Simulation summary

* Bi2OS2 in P4/nmm: rev-vdW-DF2 V/N 22 A^3/atom
* Y3HoN4 in Pm-3m: AM05+U (remark: doubtful: the run may have ended in a false, metastable or unconverged electronic or spin state) density of states within about 0.4 eV of the Fermi energy 0.439 states/eV per atom, spin polarization near EF -91.08 %, highest spin moment of any atom 3.712 μ_B
* GeSi2C2Sn in Cm, neutral vacant Ge site, relative to the pure elements, supercell of 36 atoms: PET-MAD-S 1.6 (machine-learned potential) E_form 1.1 eV
* Sn3WO8 in Immm: PET-OMat-S (machine-learned potential) Debye temperature from elastic wave velocities 471.3 K
* NaCl-type BaO, (110) surface plane, t_film = 11.9 Å: PBE+D4 electron affinity 1.1 eV; vs experiment: BaO (Fm-3m): electron affinity = 1.3 eV
* Al4N3F3 in C2, (100) surface plane, t_film = 16.4 Å: HSE06@PBE calculated band-gap energy 2.9 eV
* lonsdaleite-type Sn, (10-10) surface plane, H-terminated 8.0 Å slab: PBEsol ionization energy 4.5 eV
* TaW7N8 in Pm, neutral vacant W site (site 1 of 7), relative to the pure elements, supercell of 32 atoms: MACE-MPA-0 (machine-learned potential) E_form -0.5 eV
* SnTe in R-3m, sheet, 1 layer: HSEsol electron affinity 3.9 eV; vs experiment: SnTe (cubic, Fm-3m): electron affinity = 4.5 eV (298 K)
* Si4GeSn3 in P2, substitutional As impurity at the Sn site (next to 2 Si and 2 Sn), As doping level: 16.7%: PBEsol density of states within about 0.4 eV of the Fermi energy 0.175 states/eV per atom
* WMoSSe3 in P3m1, neutral Mo-on-W antisite, simulation box of 24 atoms: PBE0 calculated maximum bandgap in the neighbourhood of the Fermi energy 1.935 eV, calculated energy gap between occupied and unoccupied states 1.935 eV
* GaIn3N4 in P-43m, neutral interstitial In, simulation box of 32 atoms: r²SCAN calculated maximum bandgap in the neighbourhood of the Fermi energy 0.483 eV, calculated energy gap between occupied and unoccupied states 0.000 eV
* InSb, (110) film, about 9 Å thick, with N for the outermost Sb: HSE06 ionization energy 5.1 eV
* Ta2WMo2 in C2/m, (100) surface plane, t_film = 13.0 Å: AM05 (remark: doubtful: it includes the strain energy of another functional's geometry) surface energy γ 3.4 J m-2
* YTeF in R-3m, (11-20) surface plane, t_film = 8.2 Å: PBEsol average nearest-neighbor distance 2.555 angstrom, film thickness (nucleus to nucleus) 6.826 angstrom, shortest interatomic distance 2.169 angstrom
* 2H-CuInO2 in P6_3/mmc, (11-20) surface plane, t_film = 5.0 Å: PBEsol+D3 electron affinity 4.4 eV